Simulation summary

r²SCAN+rVV10 gives the reaction C=C + HCl → C(Cl)-CH of one molecule with one C=C bond in amorphous C96H54 (a-C:H, [H] = 36 at.%) (at one 1.32 Å bond picked as typical, with the attacked C bonded to 3 C, and the double bond's other C to 3 C at angles of 116° and 126° to the bond, before the molecule comes) (remark: the glass is a bond-switching model) a Bader effective charge of the C being attacked of 0.12 e and an atoms-in-molecules charge of the double bond's other C of -0.22 e.